Compound; Symmetry; Case; Method; Remark; Result
triclinic Sc₁₁Nb₃O₂₄; No. 1; Li_Sc center; r2SCAN, against HSE06's band edges; -; "donor level below the CBM 3.58 eV; acceptor level above the VBM 1.34 eV; depth of the deepest CTL from the closest band edge 1.34 eV"
TiGeO4; I41md; -; DFT-r2SCAN; -; total magnetic moment per atom 0.00 μ_B/atom
orthorhombic ZnGeN₂; -; (0 1 0) surface plane; the study of adsorption in HSE06+D4 (starting from r2SCAN+rVV10's structures); -; "energy change on oxygen adsorption using the HSE06 hybrid functional with Grimme's D4 dispersion 2.27 eV; energy change on sulfur adsorption using the HSE06 hybrid functional with Grimme's D4 dispersion -0.49 eV; E_ads(O) − E_ads(S) (HSE06+D4) 2.75 eV"
Y3ScO6; Ia-3; Pd on Sc's site; the study of a defect (r2SCAN, along one configuration coordinate); -; "full width at half-maximum (FWHM) of the defect-related PL band at room temperature 0.69 eV; Huang–Rhys parameter S of the defect center 28.1"
orthorhombic BaZnF₄; No. 36; -; DFT-r2SCAN; -; "mass density 5.21 g cm⁻³; decomposition energy ΔEd (compound minus competing phases) 2 meV/atom; atomisation energy per atom 4.58 eV/atom"
L12 NiPt3; Pm-3m; (211) surface; DFT-r2SCAN; -; work function 5.15 eV
anatase TiO2; I41/amd; F on O's site; a hydrogen-like model (on r2SCAN's band mass); a hydrogen-like estimate; "donor level below the CBM 0.00 eV; depth of the deepest CTL from the closest band edge 0.00 eV"
tetragonal ZrIn; No. 123; (1 0 0) surface plane; r2SCAN+rVV10; -; γ_surf 1.76 J/m^2
ZrSbSe; Immm; -; DFT-r2SCAN; -; B0 82 GPa
rhombohedral ScAlO₃; No. 148; -; DFT-r2SCAN; -; enthalpy of formation -3.51 eV/atom
spinel MnFe₂O₄; -; V_O⁰ center, O-rich; r2SCAN+U; -; formation energy 4.55 eV
orthorhombic Th₂Co₂Tl; No. 65; (0 1 0) surface plane; DFT-r2SCAN; on the Th side of (010), with the saddle 0.04 eV below the gas; ΔE‡_diss from NH₃(g) (r²SCAN) 0.00 eV
monoclinic Sb₂TeS₆; No. 12; -; r2SCAN+D4; -; enthalpy of formation -0.06 eV/atom
Na2Ti4O9; C2/m; -; DFT-r2SCAN; -; total magnetic moment per atom 0.00 μ_B/atom
Ca3V10O25; P1; -; r2SCAN+U; -; "mass density 3.56 g cm⁻³; decomposition energy ΔEd (compound minus competing phases) 56 meV/atom"
hexagonal Zr₅Al₃N; No. 193; Mgᵢ center; DFT-r2SCAN; -; ΔM_tot of the cell on adding one Mg atom 0.00 μB